Computed values

crystal & symmetry & system & theory & remark & result \\
\hline
Mn5Si3-type Zr5Si3 & P63/mcm & neutral Si vacancy, Si-rich & r²SCAN & - & formation energy 4.11 eV \\
Ni2FeSe4 & #12 & (001) surface plane, half a layer of Ni termination above Se & r²SCAN & - & mean surface energy 0.54 J/m²; mean tensile surface stress averaged over directions 1.1 N/m \\
Bi3O2Se3 & I4/mmm & (101) surface, ending in Bi over O, Se and Bi & r²SCAN+rVV10 & - & surface energy 0.58 J/m² \\
C18H32MnN2O8P2 & #2 & (010) surface plane, H termination above H, CH (out of CH2O), 2 H (out of C2H3), H, C2H (out of C2H3), CO, HO (out of CH2O), H, P and 2 H & r²SCAN+rVV10 & - & tensile surface stress averaged over directions 0.0 N/m \\
α-quartz SiO2 & P3221 & Al on Si's site next to C on Si's site & HSE & - & binding energy (positive if they attract) (Fermi level at the valence band's top) 0.62 eV; binding energy (positive if they attract) (Fermi level at mid-gap) 0.43 eV; binding energy (positive if they attract) (between neutral defects) 1.14 eV \\
CaIn2F8 & #12 & antisite In on the Ca sublattice (In_Ca) & r²SCAN with HSE06 band edges & - & transition level above valence band (+1/0) 6.04 eV; transition level below conduction band (+1/0) 0.86 eV; transition level above valence band (0/-1) 6.13 eV; transition level below conduction band (0/-1) 0.77 eV \\
Sr(NO3)2 & Pa-3 & interstitial Li & HSE & further charges may be stable & transition level above valence band (+1/0) 4.38 eV; transition level below conduction band (+1/0) 1.50 eV \\
ordered Mg0.75Zn0.25Te & #215 & substitutional Al impurity at the Mg site (Al_Mg), under the most favorable growth conditions for the defect & r²SCAN+rVV10 with HSE06 band edges & further charges may be stable & formation energy with Fermi level at valence band top (charge +1) -1.36 eV; formation energy with Fermi level at valence band top (charge -1) 3.83 eV \\